crystal  symmetry  method  average volume per atom [Å³/atom]
TlScTe2  R-3m  r²SCAN+rVV10  31.2
HgCs2GeTe4  C2/c  r²SCAN+rVV10  41.4